Simulation summary

compound, space group, case, functional, remark, result
AgZnInTe3, I-42d, carriers: electrons, HSE06, -, HSE06 minimum same-k energy spacing from the lowest conduction band to the next near the conduction band minimum (up to 5 eV) 0.91 eV
B20 ruthenium monosilicide, -, -, HSE06, -, HSE06 minimum same-k energy spacing from the lowest conduction band to the next near the conduction band minimum (up to 5 eV) 0.05 eV
TaMo2O6, P42/mnm, -, HSE06, without spin-orbit coupling, HSE06 minimum same-k energy spacing from the lowest conduction band to the next near the conduction band minimum (up to 5 eV) 0.62 eV
Ag2BeSnS4, I-42m, -, HSE06, -, HSE06 minimum same-k energy spacing from the lowest conduction band to the next near the conduction band minimum (up to 5 eV) 1.63 eV
barium digermanide, Pnma, -, HSE06, -, HSE06 minimum same-k energy spacing from the lowest conduction band to the next near the conduction band minimum (up to 5 eV) 0.00 eV
SrGaGeH, P3m1, -, HSE06, -, HSE06 minimum same-k energy spacing from the lowest conduction band to the next near the conduction band minimum (up to 5 eV) 1.03 eV
molybdenite (molybdenum(IV) sulfide), P63/mmc, -, HSE06, -, HSE06 minimum same-k energy spacing from the lowest conduction band to the next near the conduction band minimum (up to 5 eV) 0.00 eV
Cu2BeSiTe4, I-42m, -, HSE06, -, HSE06 minimum same-k energy spacing from the lowest conduction band to the next near the conduction band minimum (up to 5 eV) 1.44 eV
chalcopyrite CdSiSb2, -, -, HSE06, -, HSE06 minimum same-k energy spacing from the lowest conduction band to the next near the conduction band minimum (up to 5 eV) 0.04 eV
ZnSb2F8, C2/m, -, HSE06, -, HSE06 minimum same-k energy spacing from the lowest conduction band to the next near the conduction band minimum (up to 5 eV) 0.17 eV
SnF3, Fm-3m, -, HSE06, -, HSE06 minimum same-k energy spacing from the lowest conduction band to the next near the conduction band minimum (up to 5 eV) 2.61 eV
CuAu-type In0.5Ga0.5As, -, -, HSE06, -, HSE06 minimum same-k energy spacing from the lowest conduction band to the next near the conduction band minimum (up to 5 eV) 1.41 eV
BaSrZrSnO6, F-43m, carriers: electrons, HSE06, -, HSE06 minimum same-k energy spacing from the lowest conduction band to the next near the conduction band minimum (up to 5 eV) 0.14 eV
ordered AgIn0.5Ga0.5Se2, I-4, -, HSE06, -, HSE06 minimum same-k energy spacing from the lowest conduction band to the next near the conduction band minimum (up to 5 eV) 2.16 eV
Ba2VN3, Cmce, -, HSE06, -, "HSE06 minimum same-k energy spacing from the lowest conduction band to the next near the conduction band minimum (up to 5 eV) 0.10 eV; HSE06 max(⟨m_e*⟩, ⟨m_h*⟩) 1.64 mₑ"
In3SbSe6, P-1, -, HSE06, -, HSE06 minimum same-k energy spacing from the lowest conduction band to the next near the conduction band minimum (up to 5 eV) 0.07 eV
irarsite (IrAsS), P213, carriers: electrons, HSE06, -, HSE06 minimum same-k energy spacing from the lowest conduction band to the next near the conduction band minimum (up to 5 eV) 0.47 eV
HgIn4As4Se, R3m, -, HSE06, -, HSE06 minimum same-k energy spacing from the lowest conduction band to the next near the conduction band minimum (up to 5 eV) 1.15 eV
Ag2CdGeTe4, I-4, -, HSE06, -, HSE06 minimum same-k energy spacing from the lowest conduction band to the next near the conduction band minimum (up to 5 eV) 1.65 eV
Ag2MgSiS4, I-42m, -, HSE06, -, HSE06 minimum same-k energy spacing from the lowest conduction band to the next near the conduction band minimum (up to 5 eV) 1.26 eV
InGeTe3, R-3, carriers: electrons, HSE06, -, HSE06 minimum same-k energy spacing from the lowest conduction band to the next near the conduction band minimum (up to 5 eV) 0.41 eV
ZnIn2SnP4, I-4, -, HSE06, -, HSE06 minimum same-k energy spacing from the lowest conduction band to the next near the conduction band minimum (up to 5 eV) 0.65 eV
In5SnSb3Te, P1, -, HSE06, -, HSE06 minimum same-k energy spacing from the lowest conduction band to the next near the conduction band minimum (up to 5 eV) 2.54 eV
GeAs4Se7, P-3m1, -, HSE06, -, HSE06 minimum same-k energy spacing from the lowest conduction band to the next near the conduction band minimum (up to 5 eV) 0.21 eV; HSE06 mean in-plane electron mass m*_∥ 0.157 mₑ